Computed values

r2SCAN on HSE06 geometries run on monoclinic hafnia, pair made of a Si-on-Hf substitution and a Ti-on-Hf substitution, charge +1, spin 1/2, about C1 symmetry, nucleus: Hf with 7 O at 2.01 to 2.35 Å, 2.35 Å from the atom with the most spin (remark: a lower, rearranged state exists; the isotropic part lacks core polarization) finished: ¹⁷⁷Hf isotropic hyperfine parameter a_iso = -19.4 MHz, ¹⁷⁷Hf anisotropic hyperfine parameter b (A∥ = a + 2b) = -0.88 MHz